DFT results

4H-SiC, (0001) in-plane biaxial strain of +2% by HSE06@PBE => calculated band gap 3.06 eV [experimental value: unstrained SiC (4H, P63mc): band gap 3.28 eV]
WMoSe3Te (space group P3m1), [0001] axis strained by -2.4%, remaining dimensions unchanged by PBE+D3(BJ) => hole mass (harmonic mean over directions) 0.888 m_e, energy relative to the unstrained cell 3.182 meV/atom, uniaxial stress, positive in tension -2.059 GPa